| compound | symmetry | case | method | remark | result |
|---|---|---|---|---|---|
| Hf2TiNi4Si4 | Immm | neutral silicon vacancy defect (next to 2 Hf, 6 Ni and 1 Ti), vs. pure elements, 33 atoms/cell | HSE | doubtful: it includes the strain energy of another functional's geometry | formation energy 3.86 eV |
| YPtAg2 | I4/mmm | - | WC | - | D(E) averaged from about 0.4 eV below to about 0.4 eV above EF 0.299 states/eV per atom |
| WIr | - | (110) film, about 8 Å thick ({100} on the underlying cubic axes), with Ni for the outermost Ir | HSE12 | - | calculated energy gap 0.00 eV |
| NaLiZnSe2 | C2/m | (010) slab, 8.1 Å thick film | r²SCAN+D3(BJ)-ATM | - | surface energy σ 0.62 J m-2 |